Compound; Case; Theory; Remark; In 1s XPS binding energy shift (initial-state approximation) referenced to the mean of all In sites in the defect-free film [eV]; Initial-state indium 1s core-electron binding energy minus that of the same atom without the defect [eV]
amorphous InGaZnO4 of low density (4.75 g/cm³); "In atom (bonded to 5 O; 3.19 Å from the defect) at interstitial H (charge +1; as a hydroxyl; nearest metals Ga at 2.4 Å, Zn at 2.6 Å, Ga at 3.2 Å, In at 3.2 Å and Ga at 3.4 Å)"; r2SCAN; "not checked against measurements; a learned potential made the glass; includes a lasting rearrangement of the glass; without the cell's charged background, about 0.2 eV higher per unit of positive charge; with the core hole its sign may differ"; -0.34; -0.02